Calculated properties

| Crystal | Symmetry | Theory | Remark | Result |
|---|---|---|---|---|
| CaAuBi | #194 | r2SCAN | - | density 9.03 g/cc; E_compound − E_competing phases 91 meV/atom; cohesive energy E_c 3.32 eV per atom; Fermi-level density of states 0.06 per eV per atom |
| Na3LiW2O8 | #1 | r2SCAN | - | net magnetization 0.00 μB per atom |
| vacancy-ordered double perovskite Rb2PdCl6 | Fm-3m | a constant relaxation time in r2SCAN with spin-orbit coupling | - | thermopower at 600 K for electron doping of 10²¹ cm⁻³ within the constant scattering time approximation -83 μV/K; thermopower at 600 K for hole doping of 10²¹ cm⁻³ within the constant scattering time approximation 192 μV/K |
| NbSeS | P63mc | r2SCAN+rVV10 | the magnetic order is undecided | net magnetization 0.28 μB per atom |
| cesium lead trichloride | #127 | HSE06 | - | computed direct band gap 2.94 eV |
| potassium wolframate | #12 | r2SCAN | - | static ε_r 7.1 |
| K3AgTe2 | Ibam | r2SCAN+rVV10 | - | density 3.18 g/cc; cohesive energy E_c 2.71 eV per atom |
| o-MAX TiMo2AlC2 | - | r2SCAN | - | net magnetization 0.00 μB per atom |